Computed values

crystal & space group & case & method & remark & result \\
\hline
sphalerite-structure AlN:(Zn,Zr) with 16.7 at.% Zn and 16.7 at.% Zr relative to all cations & - & stress-free, one quasi-random Al32Zn8Zr8N48 cell & r²SCAN+rVV10 & - & mean Bader charge of Al 2.49 e; mean Bader charge of Zr 2.27 e; mean Bader charge of Zn 1.06 e; mean Bader charge of N -2.21 e \\
zinc-blende AlAs & F-43m & O on As's site, charge -1, O relaxed off the site, no free-carrier scattering, 1e20 defects/cm³ & HSE06 (partly with r²SCAN force constants) + T-matrix and Boltzmann transport & the same calculation in r2SCAN missed its lab check on dopants that give free carriers; the defect's scattering is probably a little low & reduction of the lattice thermal conductivity at 300 K 70 %; added thermal resistivity at 300 K 24 m K/kW \\
scission of chemisorbed Rh(CH$_2$CHCH$_2$) into adsorbed Rh and adsorbed CH$_2$CHCH$_2$ on Al/Rh-terminated RhAl(110) & - & - & rev-vdW-DF2 & this method puts whole depositions too far uphill & reaction energy (each species adsorbed separately) 0.28 eV \\
amorphous SiOₓ with x = 1.75 (modelled as Si40O70) & - & reaction Si-Si + HF → Si-F + H-Si of one molecule with one Si-Si bond, at one 2.38 Å bond picked as typical, with the attacked Si bonded to 3 O and 1 Si, and the leaving Si to 3 O and 1 Si at angles of 109°, 110° and 117° to the bond, in the product & r²SCAN+rVV10 & the glass is a bond-switching model & distance from the attacked Si to the leaving Si 3.45 Å; distance from the attacked Si to the molecule's F 1.60 Å; distance from the molecule's F to the transferred H 2.31 Å; distance from the leaving Si to the transferred H 1.45 Å \\
rock-salt HfN & Fm$\bar{3}$m, cubic & r2SCAN structure & HSE06 & - & ballistic conductance per area (across the (001) plane) 1.07 ×10¹⁵ S/m²; ballistic conductance per area (across the (110) plane) 1.15 ×10¹⁵ S/m²; ballistic conductance per area (across the (111) plane) 1.18 ×10¹⁵ S/m² \\
gas-phase reaction Mo(CO)5 + Si(OH)(OSiH3)3 → MoH(OSi(OSiH3)3)(CO)5 & - & second reactant: a molecular model of a lone silanol; surface modeled: silica & transition-state theory with Eckart tunneling on PBE0-D3(BJ)//ωB97X-D3(BJ) & not checked against measurements & log10 of the rate constant in cm³ molecule⁻¹ s⁻¹ (100 °C, high-pressure limit) -26.2; log10 of the rate constant in cm³ molecule⁻¹ s⁻¹ (200 °C, high-pressure limit) -24.3; log10 of the rate constant in cm³ molecule⁻¹ s⁻¹ (300 °C, high-pressure limit) -22.9; log10 of the rate constant in cm³ molecule⁻¹ s⁻¹ (400 °C, high-pressure limit) -22.0 \\
a-Al$_2$O$_3$ (7.2 OH/nm²) & - & C atom (in CH3; bonded to 3 H, and to Al of the surface) of reacted AlMe3 (split into C2H6Al (on O) and CH3 (on Al)), coverage 0.90 per nm² & r²SCAN+rVV10 & one small patch, and a learned potential made the glass; the surface is metastable, as it has a lower form; other products may be lower & shortest bond length C-H 1.09 Å; longest bond length C-H 1.10 Å; bond length C-Al (to the surface) 1.97 Å; height above the adsorbate-free surface's top heavy atom 0.2 Å \\
clean (0001) surface of ruthenium & - & C atom (in C10H9Ru; bonded to 2 C and Ru, and to Ru of the surface) of reacted RuCp2 (split into C10H9Ru (on Ru) and H (on Ru)), coverage 0.99 per nm² & PBEsol ΔSCF on r²SCAN+rVV10 geometries & not checked against measurements; other products may be lower & core-level C 1s binding-energy shift (relative to C bonded to H, 2 C and Ru in gaseous RuCp2, after adding the adsorbate-free surface's work function) -0.63 eV \\
oxygen atom bound to the bare tantalum(110) surface & - & coverage 0.81 per nm² & r²SCAN+rVV10 & - & net Bader charge on the adsorbate -1.27 e; work function change on adsorption -0.12 eV; magnitude of the adsorbate's Hirshfeld spin moment 0.00 μB \\
($\bar{1}$12) twinning interface in monoclinic ZrO$_2$ & - & - & HSE06 & not checked against measurements; a lower structure may exist; may depend on the cell's size & work of separation 1.39 J/m² \\
otherwise clean Si(001)-2×1 with one P atom occupying the closest equivalent top site that is not bonded to the site & - & reaction PH2* → PH* + H* (decomposition of an adsorbed fragment; the group's H moves to a surface Si atom that is two bonds from its site, and its P atom bonds to a surface Si atom that is bonded to its site) at the two atoms of one dimer (Si-PH2 and Si-H), 2.36 nm² cell & RPBE//r²SCAN+rVV10 & r2SCAN+rVV10 missed its lab check on barriers; a bare dimer is flat rather than buckled in some state; a structure isn't fully relaxed; its electronic state is in doubt & activation barrier 1.02 eV; reverse barrier 0.85 eV \\
InRuSc$_2$ & P4/mmm, tetragonal & - & RPBE & not checked against measurements & product ρλ of resistivity and mean free path (constant mean free path, along a) 23.5 ×10⁻¹⁶ Ω m²; product ρλ of resistivity and mean free path (constant mean free path, along c) 12.2 ×10⁻¹⁶ Ω m²; product ρλ of resistivity and mean free path (constant mean free path, averaged over directions) 18.0 ×10⁻¹⁶ Ω m² \\
NiPdP & P-62m & r2SCAN structure & LAK + Boltzmann transport with a constant mean free path & the same calculation in r2SCAN missed its lab check & apparent carrier density from the size of the mean Hall coefficient at 295 K 10.8 ×10²² cm⁻³; Hall mobility at 295 K per nm of mean free path 0.445 cm²/(V s) \\
reduced-density amorphous InGaZnO$_4$ (ρ = 5.24 g cm⁻³) & - & Ga atom (bonded to 4 O; 3.78 Å from the defect) at interstitial H (charge -1; as H on metal; nearest metals In at 1.9 Å, In at 2.1 Å, Ga at 3.1 Å, Zn at 3.3 Å and Zn at 3.5 Å) & LAK on r²SCAN geometries & such values missed their lab check; a learned potential made the glass; usually not the lowest form at this charge & quadrupole coupling C_Q of ⁷¹Ga -14.1 MHz \\
clean TiN(100) surface & - & tricarbonyl(1,3-cyclohexadiene)ruthenium adsorbed on a full inhibitor layer of pyridine (bound by pyridine → C5H4N* + ½ H2; 4.5 per nm²), less one molecule per cell,, 1.78 nm² cell & transition-state theory on r²SCAN+rVV10 & not checked against measurements; with estimated vibrations & log10 of the rate constant of molecular desorption in s⁻¹ (150 °C) 12.6 \\
a-Si$_3$N$_4$ slab terminated by NH$_2$ (4.3 nm⁻²) and NH (4.3 nm⁻²) & - & MoO2Cl2 adsorbed on a full inhibitor layer of pinacolborane (bound by HBpin + H* → BC6H12O2* + H2; 1.7 per nm²), 1.16 nm² cell & transition-state theory on r²SCAN+rVV10 & not checked against measurements; one patch of a glass that a learned potential made; the slab has a lower form; with estimated vibrations & Arrhenius activation energy of molecular desorption (400 °C) 0.88 eV; log10 of the prefactor of molecular desorption in s⁻¹ (400 °C) 18.3; log10 of the rate constant of molecular desorption in s⁻¹ (250 °C) 9.8; log10 of the rate constant of molecular desorption in s⁻¹ (400 °C) 11.7; log10 of the rate constant of molecular desorption in s⁻¹ (550 °C) 12.9 \\
Ge & Fd$\bar{3}$m, cubic & under a constant hydrostatic pressure of 4 GPa, in tension along [111], other stresses relaxed, stress and strain counted from the hydrostatic state & r2SCAN & - & transverse strain (along [1-10], at 15% tensile strain) -1.8 %; transverse strain (along [1-10], at 17.5% tensile strain) -2.1 %; transverse strain (along [1-10], at 20% tensile strain) -2.5 %; transverse strain (along [1-10], at 22.5% tensile strain) -2.9 %; transverse strain (along [1-10], at 25% tensile strain) -3.3 % \\
Ruddlesden-Popper Sr3Ti2O7 with 2 Ba for Sr in 2 formula units & - & lowest arrangement found, stress-free, space group I4/mmm, the ideal Ruddlesden-Popper cell's axes a ≤ b & PBEsol on r²SCAN+rVV10 geometries & this method missed its lab check & optical permittivity along a 5.67; optical permittivity along b 5.67; optical permittivity along c 5.32 \\
TaCl$_5$ over Mo(110) half covered by a (2×1) O adlayer in threefold hollows & - & coverage 0.89 per nm², intact & r²SCAN+rVV10 & not checked against measurements; at best metastable, as a reacted form is lower in r2SCAN+rVV10 & adsorption energy (negative if bound) -2.13 eV \\
gas-phase dissociation Zr(NHMe)(OMe)3⁻ → Zr(OMe)3⁻ + NHMe & - & - & ωB97M-V//ωB97X-D3(BJ) & not checked against measurements; the ion is at best metastable & dissociation energy at 0 K 3.13 eV \\
β-AlLuB$_4$ & - & r2SCAN structure, axes c < a < b & LAK & - & product ρλ of resistivity and mean free path (constant mean free path, along a) 30.5 ×10⁻¹⁶ Ω m²; product ρλ of resistivity and mean free path (constant mean free path, along b) 41.6 ×10⁻¹⁶ Ω m²; product ρλ of resistivity and mean free path (constant mean free path, along c) 12.3 ×10⁻¹⁶ Ω m²; product ρλ of resistivity and mean free path (constant mean free path, from the conductivity's mean over directions) 21.7 ×10⁻¹⁶ Ω m² \\
m-HfO$_2$ (001) slab in vacuum (P21/c, 6 cation layers) & - & with 1 H2O taken up on each face per 26 Å² cell & r²SCAN+rVV10 & the same calculation in HSE06 missed its lab check; sensitive to the arrangement of H; the k-mesh can miss a band edge & ionisation energy (from the bulk band edge, mean of both faces) 7.11 eV \\
3C-SiC & F$\bar{4}$3m, cubic & carbon vacancies, charge +2, no free-carrier scattering, 1e20 defects/cm³ & PBEsol (partly with r²SCAN force constants) + T-matrix and Boltzmann transport & the same calculation in r2SCAN missed its lab check on dopants that give free carriers; the defect's scattering is probably a little low; may not be converged in the phonon mesh; from a small supercell, whose images affect the defect strongly; a lower structure may have been missed; this charge state may not be the stable one & lattice thermal conductivity at 200 K 309 W/(m K); lattice thermal conductivity at 400 K 162 W/(m K); lattice thermal conductivity at 600 K 114 W/(m K) \\
gaseous RuH2 & - & name: ruthenium dihydride & B2GP-PLYP-D3(BJ)//ωB97X-D3(BJ) & not checked against measurements & vertical ionization energy 8.35 eV; adiabatic ionization energy (the cation is rearranged) 7.34 eV; vertical electron affinity 0.34 eV; adiabatic electron affinity 0.98 eV; anion vertical detachment energy 1.97 eV \\
coincidence interface of Ru(0001) with N-terminated WC-type TaN(0001) & - & matched at 16:13 surface cells, rotated by 13.9°, TaN strained by 2.2% and 2.2% & r2SCAN & this method missed its lab check; an idealized interface; the parted face is only metastable & work of adhesion 3.05 J/m² \\
wurtzite AlN co-doped with Ca (8.33% of cation sites) and Zr (8.33% of cation sites) & - & (0001) film at -2% biaxial strain, one quasi-random Al40Ca4Zr4N48 cell & r²SCAN+rVV10 & not checked against measurements & longitudinal sound speed along c at open circuit 9.91 km/s \\
gas-phase dissociative ionization e⁻ + Ti(NH2)3(NMe2) → Ti(NH2)2(NMe2) + NH2⁺ + 2 e⁻ & - & - & r²SCAN-D4//ωB97X-D3(BJ) & not checked against measurements & thermochemical threshold energy at 0 K 14.77 eV \\
α-cristobalite SiO2(101) with 4.9 single silanols per nm² & - & band of the bend of OH bonded to Si (mixed with the Si-O stretch of OH bonded to Si; the higher in wavenumber of 2 such; 4 modes per cell) at the reacting site after the step Hf-O-H* + HfCl4 → Hf-O-HfCl3* + HCl (earlier: HfCl4 binds at O-H and loses Cl as HCl, then H2O replaces the grafted group's Cl with OH, releasing HCl (three times)), 1.6 nm² cell & r²SCAN+rVV10 & such values missed their lab check in r2SCAN+rVV10; the product may have lower forms & harmonic wavenumber of the band's lowest mode 906 cm-1; harmonic wavenumber of the band's highest mode 930 cm-1; harmonic wavenumber (as seen by a field normal to the surface) 928 cm-1; harmonic wavenumber (as seen by a field parallel to the surface) 917 cm-1 \\
HCl on Co/Si-terminated CoSi(100) & - & - & rev-vdW-DF2 & this method missed its lab check on binding energies & harmonic free energy of adsorption at 10 Pa (200 °C) 0.56 eV; harmonic free energy of adsorption at 10 Pa (300 °C) 0.76 eV; harmonic free energy of adsorption at 10 Pa (400 °C) 0.96 eV \\
dissociation of [SbCl(OH)$_5$]⁻ into [SbOCl(OH)$_4$]²⁻ and H⁺ in water & - & - & ωB97M-V/SMD//B3LYP-D4 with 12 explicit outer waters plus a DLPNO-CCSD(T) correction found without them & the same calculation in ωB97M-V/SMD missed its lab check; the method's mean absolute error on like measurements is 1.9 log units & pKa at 25 °C 13.2 \\
amorphous In-Ga-Zn oxide (In:Ga:Zn = 5:1:6) & - & O atom (of a hydroxyl; neighbours In at 2.10 Å (which has 4 O), In at 2.26 Å (6 O); H at 0.979 Å; 0.98 Å from the defect) at interstitial H (charge +1; as a hydroxyl; nearest metals Zn at 2.5 Å, Zn at 2.6 Å, In at 2.6 Å, In at 2.6 Å and In at 2.8 Å) & r2SCAN & not checked against measurements; a learned potential made the glass; without the cell's charged background, about 0.2 eV higher per unit of positive charge; with the core hole its sign may differ & initial-state O 1s binding-energy shift (relative to its element's mean in the defect-free film) 1.09 eV; initial-state O 1s binding-energy shift (relative to the same atom without the defect) 0.85 eV \\
amorphous multicomponent oxide with In, Ga and Zn cations in a mole ratio of 3:2:1 & - & In atom (bonded to 6 O; 2.84 Å from the defect) at interstitial H (charge -1; as a hydroxyl; nearest metals Ga at 2.3 Å, Zn at 2.5 Å, Ga at 2.6 Å, In at 2.8 Å and In at 2.8 Å) & r2SCAN & not checked against measurements; a learned potential made the glass; metals trap two of the electrons, and in HSE06 such forms are almost never as stable as charge +1; includes a lasting rearrangement of the glass; without the cell's charged background, about 0.2 eV higher per unit of positive charge; with the core hole its sign may differ & initial-state In 1s binding-energy shift (relative to its element's mean in the defect-free film) -0.05 eV; initial-state In 1s binding-energy shift (relative to the same atom without the defect) 0.08 eV \\